Calculated properties

Task: estimate the r2SCAN result for K2LiYH6 (Fm-3m).
Answer: net magnetic moment 0.00 μB per atom

Task: estimate the r2SCAN+rVV10 result for EuCu8Cd3Ge4Te4Se12 (Pm).
Answer: density 5.87 g/cm³, energy above competing phases 42 meV/atom and cohesive energy 3.47 eV/atom

Q: What does r2SCAN+rVV10 give for a (110) slab of Be1 In1 Li1 Mg1 Te4 (I4̄)?
A: The surface energy is 0.46 J/m².

Q: What does the study of a defect (r2SCAN+rVV10, along one configuration coordinate) give for the point defect Sb_{Te} in Be2 Te3 Zn1 (P6₁)?
A: The room-temperature width of the acceptor's emission band is 0.28 eV and the defect's Huang-Rhys factor is 4.5.

Task: estimate the TASK result for YScO₃ (yttrium orthoscandate) (Pnma).
Answer: calculated excess of the least direct gap over the band gap in TASK 0.00 eV

Q: What does r2SCAN+rVV10 give for Al1 As2 Cs2 Li1 (Cmce)?
A: The formation energy is -0.79 eV per atom.

Q: What does HSE06 give for Ga1 Na1 O3 Sr1 (Pna2₁)?
A: The calculated least direct gap is 4.63 eV and the calculated band gap with spin-orbit coupling is 4.62 eV.

Task: estimate the r2SCAN result for Fe1 Sc2 (P1̄).
Answer: shear modulus 29 GPa and Young's modulus 76 GPa

Task: estimate the r2SCAN result for Ba1 La3 N12 Re1 W3 (R3).
Answer: volume 13.2 Å³ per atom

Task: estimate the r2SCAN+rVV10 result for Cs3Na2CuAs2 (P63/mmc).
Answer: shear modulus 7 GPa and Young's modulus 18 GPa

Task: estimate the r2SCAN result for H1 K4 O5 P1 (P2₁3).
Answer: volume 17.3 Å³ per atom

Q: What does r2SCAN+D4 give for As1 Ge1 Si4 (R3̄m)?
A: The net magnetic moment is 0.00 μB per atom.

Q: What does r2SCAN give for Au3 Ir4 Pt1 Ti8 Zn2 (Cmmm) (remark: the magnetic order is undecided)?
A: The net magnetic moment is 0.05 μB per atom.

Q: What does HSEsol give for Ba24AgIn15P32 (P1) (no spin)?
A: The volume is 29.1 Å³ per atom.

Task: estimate the r2SCAN+rVV10 result for As1 S6 Sb3 (Pmc2₁).
Answer: volume 24.0 Å³ per atom

Task: estimate the LAK result for Mg12Be12Al3Si22P47 (P1).
Answer: volume 19.1 Å³ per atom

Q: What does r2SCAN give for In8 Mg8 Ni7 Rh8 Ru1 (F4̄3m)?
A: The density is 8.43 g/cm³, the energy above competing phases is 21 meV/atom, the cohesive energy is 3.98 eV/atom and the states at Fermi level is 0.35 per eV per atom.

Task: estimate the HSE06 result for Ge18AsN23 (Pm).
Answer: net magnetic moment 0.00 μB per atom

Q: What does r2SCAN give for Ba1 Hf6 N9 Rb1 (P312)?
A: The formation energy is -1.71 eV per atom.

Task: estimate the r2SCAN result for a (010) slab of Cs2 Ge3 Ir2 Pt1 (Cmcm).
Answer: surface energy 0.13 J/m²

Task: estimate the r2SCAN result for Rb2LiScH6 (Fm-3m).
Answer: density 2.50 g/cm³ and cohesive energy 2.49 eV/atom

Task: estimate the HSE06 result for B10 Fe1 La2 (Pbam).
Answer: calculated band gap 0.00 eV

Task: estimate the r2SCAN+rVV10 result for CsBa3I6 (P21/m).
Answer: density 4.55 g/cm³, energy above competing phases 50 meV/atom and cohesive energy 3.51 eV/atom

Task: estimate the r2SCAN result for a (001) slab of O6 Tl1 V3 (P2₁/m).
Answer: ionization potential 3.98 eV